Calculated properties

three-step thermal ALD of Al₃Ta with Ta(CH₃)₃Cl₂, AlCl₃ and H₂ pulses, in that order, on Al-terminated Al₃Ta(110), doses: 10 Pa for 2 s then 100 Pa for 10 s then 100 Pa for 10 s, with 5 s purges by a mean-field microkinetic model on RPBE//rev-vdW-DF2 (worse than guessing on published processes) (remark: this model missed its lab check; growth from the precursor alone may be false; the model has no sink for the precursor's carbon, so any that stays limits growth; saturation is unsure, as dense layers rebuild the surface; no growth of Al3Ta; that may be false, as this functional puts deposition too far uphill) => net Al growth per cycle (200 °C) -0.060 atoms/nm², net Ta growth per cycle (200 °C) 0.00 atoms/nm²